When Hf2WO6 (C2) is calculated with PBEsol, the highest zone-centre vibration of the computed cell is 989.3 cm⁻¹.